Calculated properties

Within rev-vdW-DF2, the reaction Ru(Me-amd)2(CO)2(g) + 2/5 (CH3)3CNH2(g) → Ru(s) + 16/5 CH3NHCHCH2(g) + 2 CO(g) + 3/5 N2(g) (Me-amd: N,N'-dimethylacetamidinate) (remark: this method missed its lab check, putting depositions too far uphill) is found to have a Δ_rG at 300 °C, p_i = 1 bar for every gas of -0.23 eV. the reaction Co(Me-amd)2(g) + SiHCl3(g) → CoSi(s) + 2 CH3NCNCH3(g) + C2H4(g) + 3 HCl(g) (Me-amd: N,N'-dimethylacetamidinate) was studied in r2SCAN+rVV10//rev-vdW-DF2 (remark: this method missed its lab check, putting depositions too far uphill), where its Δ_rG at 400 °C, p_i = 1 bar for every gas equals -0.16 eV. Within optB88-vdW//rev-vdW-DF2, Mo(PF₃)₆(g) + 2/3 Si₃H₈(g) → MoSi₂(s) + 6 PF₃(g) + 8/3 H₂(g) (remark: this method missed its lab check, putting depositions too far uphill) is found to have a Δ_rG at 200 °C, p_i = 1 bar for every gas of -3.73 eV, a Δ_rG at 300 °C, p_i = 1 bar for every gas of -4.73 eV and a Δ_rG at 400 °C, p_i = 1 bar for every gas of -5.73 eV.